- amorphous indium gallium zinc oxide with an atomic ratio of In:Ga:Zn = 1:4:1, Ga atom (bonded to 5 O; 2.30 Å from the defect) at an O vacancy holding two H (charge +2; as one H on metal and a hydroxyl; the missing O was bonded to 2 Ga and 1 Zn; nearest metals Ga at 1.8 Å, Ga at 1.9 Å, Zn at 2.6 Å, Ga at 2.9 Å and Ga at 3.7 Å): DFT (r2SCAN) (remark: not checked against measurements; a learned potential made the glass; without the cell's charged background, about 0.2 eV higher per unit of positive charge; with the core hole its sign may differ) initial-state Ga 1s binding-energy shift (relative to its element's mean in the defect-free film) 0.24 eV, initial-state Ga 1s binding-energy shift (relative to the same atom without the defect) 0.49 eV
- amorphous ternary oxide containing gallium and zinc in a mole ratio of 5 to 1, Ga atom (with a share of the trapped electrons; neighbours O at 1.90, 1.93 and 1.95 Å; nearest metal Ga at 2.41 Å; 3.92 Å from the defect) at interstitial H (charge -1; as a hydroxyl; nearest metals Zn at 2.5 Å, Ga at 2.5 Å, Ga at 2.6 Å, Ga at 2.6 Å and Ga at 2.8 Å): DFT (r2SCAN) (remark: not checked against measurements; a learned potential made the glass; metals trap two of the electrons; without the cell's charged background, about 0.2 eV higher per unit of positive charge; with the core hole its sign may differ) initial-state Ga 1s binding-energy shift (relative to its element's mean in the defect-free film) 0.07 eV, initial-state Ga 1s binding-energy shift (relative to the same atom without the defect) 0.18 eV
- amorphous ternary oxide containing gallium and zinc in a mole ratio of 1 to 1, Ga atom (bonded to 5 O; 3.69 Å from the defect) at an O vacancy (charge 0; the missing O was bonded to 2 Ga and 1 Zn; nearest metals Zn at 1.5 Å, Ga at 1.6 Å, Ga at 2.5 Å, Zn at 3.0 Å and Ga at 3.3 Å): DFT (r2SCAN) (remark: not checked against measurements; a learned potential made the glass; with the core hole its sign may differ) initial-state Ga 1s binding-energy shift (relative to its element's mean in the defect-free film) 0.34 eV, initial-state Ga 1s binding-energy shift (relative to the same atom without the defect) 0.18 eV
- amorphous ternary oxide containing gallium and zinc in a mole ratio of 2 to 1, Ga atom (bonded to 4 O; 2.92 Å from the defect) at interstitial H (charge -1; as a hydroxyl; nearest metals Zn at 2.2 Å, Zn at 2.5 Å, Ga at 2.5 Å, Ga at 2.7 Å and Ga at 2.7 Å): DFT (r2SCAN) (remark: not checked against measurements; a learned potential made the glass; the structure isn't a minimum in HSE06; metals trap two of the electrons; includes a lasting rearrangement of the glass; without the cell's charged background, about 0.2 eV higher per unit of positive charge; with the core hole its sign may differ) initial-state Ga 1s binding-energy shift (relative to its element's mean in the defect-free film) -0.51 eV, initial-state Ga 1s binding-energy shift (relative to the same atom without the defect) -0.20 eV
- amorphous In-Ga oxide (In:Ga = 1:5), Ga atom (bonded to 4 O; 2.66 Å from the defect) at an O vacancy holding two H (charge +2; as one H on metal and a hydroxyl; the missing O was bonded to 3 Ga; nearest metals Ga at 1.9 Å, Ga at 1.9 Å, Ga at 3.1 Å, Ga at 3.8 Å and Ga at 3.9 Å): DFT (r2SCAN) (remark: not checked against measurements; a learned potential made the glass; without the cell's charged background, about 0.2 eV higher per unit of positive charge; with the core hole its sign may differ) initial-state Ga 1s binding-energy shift (relative to its element's mean in the defect-free film) 0.58 eV, initial-state Ga 1s binding-energy shift (relative to the same atom without the defect) 0.08 eV
- amorphous indium gallium zinc oxide with an atomic ratio of In:Ga:Zn = 2:3:1, Ga atom (bonded to 4 O; 1.84 Å from the defect) at an O vacancy with one H 5.5 Å away (charge +1; as H on metal; the missing O was bonded to 1 In and 2 Ga; the metals nearest to the vacant site are Ga at 1.8 Å, Ga at 2.1 Å, In at 2.3 Å, Ga at 2.8 Å and Ga at 3.3 Å): DFT (r2SCAN) (remark: not checked against measurements; a learned potential made the glass; without the cell's charged background, about 0.2 eV higher per unit of positive charge; with the core hole its sign may differ) initial-state Ga 1s binding-energy shift (relative to its element's mean in the defect-free film) 0.12 eV, initial-state Ga 1s binding-energy shift (relative to the same atom without the defect) 0.34 eV
- amorphous ternary oxide containing indium and gallium in a mole ratio of 1 to 1, Ga atom (with a share of the trapped electrons; neighbours O at 1.83, 1.85 and 1.85 Å; nearest metal In at 2.79 Å; 1.63 Å from the defect) at an O vacancy with one H 4.3 Å away (charge -1; as H on metal; the missing O was bonded to 1 In and 2 Ga; the metals nearest to the vacant site are Ga at 1.6 Å, Ga at 1.7 Å, In at 1.8 Å, Ga at 2.7 Å and Ga at 4.2 Å): DFT (r2SCAN) (remark: not checked against measurements; a learned potential made the glass; metals trap two of the electrons, and in HSE06 such forms are almost never as stable as charge +1; without the cell's charged background, about 0.2 eV higher per unit of positive charge; with the core hole its sign may differ) initial-state Ga 1s binding-energy shift (relative to its element's mean in the defect-free film) 0.01 eV, initial-state Ga 1s binding-energy shift (relative to the same atom without the defect) 0.34 eV
- amorphous-phase Ga2O3, Ga atom (neighbours O at 1.84, 1.87, 1.95 and 2.31 Å; H at 1.67 Å; nearest metal Ga at 3.15 Å; 1.67 Å from the defect) at an O vacancy holding one H (charge +1; as H on metal; the missing O was bonded to 3 Ga; nearest metals Ga at 1.7 Å, Ga at 2.1 Å, Ga at 2.3 Å, Ga at 3.3 Å and Ga at 3.3 Å): DFT (r2SCAN) (remark: not checked against measurements; a learned potential made the glass; without the cell's charged background, about 0.2 eV higher per unit of positive charge; with the core hole its sign may differ) initial-state Ga 1s binding-energy shift (relative to its element's mean in the defect-free film) 0.41 eV, initial-state Ga 1s binding-energy shift (relative to the same atom without the defect) 0.15 eV
- amorphous In-Ga oxide (In:Ga = 2:1), Ga atom (bonded to 6 O; to 5 O without the defect; 2.58 Å from the defect) at two interstitial H from a split H2 (charge 0; as one H on metal and a hydroxyl; the metals nearest to either H are In at 1.8 Å, Ga at 2.6 Å, In at 2.7 Å, In at 2.7 Å and In at 2.8 Å): DFT (r2SCAN) (remark: not checked against measurements; a learned potential made the glass; with the core hole its sign may differ) initial-state Ga 1s binding-energy shift (relative to its element's mean in the defect-free film) 0.35 eV, initial-state Ga 1s binding-energy shift (relative to the same atom without the defect) -0.17 eV
- InGaZnO4 in a low-density amorphous state at 5.24 g/cm³, Ga atom (with a share of the trapped electrons; neighbours O at 1.87, 1.89 and 1.92 Å; nearest metal Zn at 2.35 Å; 3.46 Å from the defect) at interstitial H (charge -1; as a hydroxyl; nearest metals Zn at 2.6 Å, In at 2.7 Å, Ga at 3.4 Å, Ga at 3.5 Å and Zn at 3.6 Å): DFT (r2SCAN) (remark: not checked against measurements; a learned potential made the glass; metals trap two of the electrons, and in HSE06 such forms are almost never as stable as charge +1; includes a lasting rearrangement of the glass; without the cell's charged background, about 0.2 eV higher per unit of positive charge; with the core hole its sign may differ) initial-state Ga 1s binding-energy shift (relative to its element's mean in the defect-free film) 0.00 eV, initial-state Ga 1s binding-energy shift (relative to the same atom without the defect) -0.16 eV